Simulation summary

HSE06 on r²SCAN geometries run on a-InGaZnO4 at a low density of 5.53 g/cm³, In atom (neighbours O at 2.03, 2.15, 2.15 and 2.31 Å; H at 1.81 Å; nearest metal Zn at 3.16 Å; 1.81 Å from the defect) at an O vacancy holding two H (charge 0; as two H on metals; the missing O was bonded to 2 In and 2 Zn; nearest metals In at 2.0 Å, Zn at 2.2 Å, In at 2.3 Å, Zn at 2.5 Å and Zn at 3.5 Å) (remark: such values missed their lab check, which had only other elements; a learned potential made the glass) finished: ¹¹⁵In NMR quadrupolar coupling parameter C_Q = -249 MHz, η_Q = 0.69
RPBE at r²SCAN's lattice run on monoclinic hafnium dioxide (space group P2_1/c), interstitial hydrogen atom next to a substitutional calcium impurity at the hafnium site, charge -1, C1 symmetry, local vibrational mode: the 3rd highest of 3, a bend or wag of H across its bond to O (remark: may lie within the host's longitudinal optical band) finished: ν_harm = 863 cm-1